## Pb0.25Rh0.75O2 [P42/mnm], random alloy
r²SCAN results
mean absolute spin magnetic moment within Rh atomic spheres: 0.44 μB
mean absolute spin magnetic moment within O atomic spheres: 0.14 μB